| Crystal | Space group | Theory | Result |
|---|---|---|---|
| orthorhombic GaIn2Sb3 | Imm2, No. 44 | GGA-PBEsol | lowest zone-center optical phonon frequency (negative if imaginary) 39.35 cm-1; κ_l,avg (300 K) 10.52 W/m-K; average lattice thermal conductivity of the isotopically pure crystal at 300 K 10.58 W/m-K |
| cubic Al2BIr6 | Fm-3m, No. 225 | PET-MAD-S 1.6 (machine-learned potential) | bulk modulus B 271 GPa |